First-principles data

crystal; symmetry; case; functional; remark; net spin moment [μB/atom]
Al8 Cu4 Np1; I4/mmm; +3% (001) biaxial strain; PBEsol; -; 0.33
Fe1 Pd2 Ti1; I4/mmm; -; r2SCAN; doubtful; 0.62